First-principles data

Task: estimate the DFT-PBEsol result for YAgTe2 (100) (space group P-421m) (10.4 Å slab).
Answer: ionization potential 5.19 eV

Q: What does vdW-DF-C09 give for a sheet of WMoO6 (space group Pm) (1 layer)?
A: The calculated band gap is 0.97 eV.

Q: What does DFT (LDA) give for WVC2 (space group Pmm2)?
A: The density of states within about 0.4 eV of the Fermi level is 0.635 states/eV per atom.

Task: estimate the rev-vdW-DF2 result for a two-dimensional crystal of HfTiS2Se2 (space group Pm) (2-layer slab) (remark: doubtful).
Answer: density of states within about 0.2 eV of the Fermi level 0.119 states/eV per atom

Task: estimate the DFT-PBE result for the neutral Vac(N) defect (site 3 of 6) in GaAl2N3 (space group Cm) (36 atoms/cell).
Answer: net spin moment of the cell 0.999 μB and largest spin moment on one atom 0.045 μB

Task: estimate the DFT-PBEsol result for CsRbPtCl6 (110) (space group F-43m) (11.0 Å slab) (remark: doubtful: it includes the strain energy of another functional's geometry).
Answer: surface energy 0.16 J/m2

Q: What does PBE0 give for ZnCdGe2P4 (space group I-4)?
A: The calculated band gap is 2.48 eV.

Task: estimate the DFT-PBE result for CuPt-ordered InGaSb2 (11-20) (9.1 Å slab).
Answer: ionization potential 4.58 eV

Task: estimate the DFT-PBEsol result for Al5PAs4 (11-20) (space group R3m) (4.0 Å slab).
Answer: electron affinity 3.60 eV

Q: What does PBE+D3(BJ) give for a two-dimensional crystal of Hf2P3I3 (space group Pm) (number of layers: 1) (remark: doubtful: differences from other cells or methods may come from unequal k-meshes, smearings or other settings)?
A: The cleavage energy is 0.52 J/m2.

Task: estimate the DFT-PBEsol result for the Ta(Ti) defect in cubic SrTiO3 (space group Pm-3m) (substituted fraction x = 1/8).
Answer: lattice constant a 3.910 Å, mean distance from the doped site to its 6 nearest neighbours 1.964 Å and change in volume per atom 1.430 %

Task: estimate the DFT-PBE result for Cs2PdI2F4 (100) (space group C2/m) (4.4 Å slab).
Answer: surface energy 0.12 J/m2